Calculated properties

r²SCAN ΔSCF gives carbon at the silicon position paired with phosphorus at the silicon position in beta-silicon nitride (charge +1, atom: C with 3 N at 1.38 to 1.41 Å, part of the defect) (remark: such values missed their lab check) a C 1s core-level binding energy shift relative to substitutional C on the Si site in charge state 0 of -0.06 eV, an initial-state contribution to the C 1s core-level shift relative to substitutional C on the Si site in charge state 0 of 0.14 eV and a final-state screening term in ΔEB(C 1s) relative to C_Si(q = 0) of -0.20 eV.